When substitutional Cu (on Si sites) at the Σ9 (221)[1-10] symmetric tilt grain boundary of cubic fluorite CoSi2 (solute coverage of one atom per 1.27 nm²) is calculated with r2SCAN (remark: not checked against measurements), the energy change on moving the solute from a substitutional site in bulk CoSi2 to the most stable segregation site is -0.61 eV.